Computed values

At the GGA-PBEsol level, layered hexagonal (held flat) GaN with Be on 12.5% of the cation sites and compensating vacancies on 4.17% of the N sites (stress-free, one quasi-random Ga42Be6N46 cell) (remark: not checked against measurements) shows a relative energy (wurtzite phase = 0) of 427.7 meV per formula unit.